amorphous InGaZnO4, O vacancy with one H 2.5 Å away (charge 0; as H on metal; the missing O was bonded to 2 In and 2 Zn; the metals nearest to the vacant site are In at 2.3 Å, Zn at 2.4 Å, Zn at 2.4 Å, In at 2.8 Å and Zn at 2.9 Å) by LAK on r2SCAN geometries (remark: not checked against measurements; a learned potential made the glass; it may ionize in a larger cell; this form is never the stable one in HSE06) → square root of the second central moment of the full EPR spectrum due to In, Ga and H hyperfine interactions 560.3 mT, rms width of the whole ESR spectrum from In, Ga and H hyperfine coupling with the dominant nucleus omitted 42.2 mT, effective fraction of the ~170-atom cell over which the spin is delocalised (participation ratio) 0.052